compound; system; theory; remark; energy with respect to surface-adsorbed O [eV]
interstitial O in the subsurface of Si-terminated CoSi2(111); weakest-bound O at 10.1 atoms/nm² (5/cell), most stable site at 2.58–5.16 Å depth, others still adsorbed; BEEF-vdW on rescaled rev-vdW-DF2 geometries; "the same calculation in rev-vdW-DF2 missed its lab check on pure metals; the thin clean slab is slightly more stable with its upper planes slid; the layer reconstructs the surface, and other reconstructions may be lower; metastable, as a structure with a displaced host atom lies lower; reference state: metastable, as a structure with a displaced host atom lies lower"; 1.49